DFT results

r²SCAN run on AgPdFe2 (space group #123) finished: signed distance to the hull of all other phases (positive above) = -7 meV atom⁻¹, total density of states (TDOS) at EF = 0.38 per eV per atom
r²SCAN run on Ge2TaO6 (space group #7) finished: signed distance to the hull of all other phases (positive above) = 44 meV atom⁻¹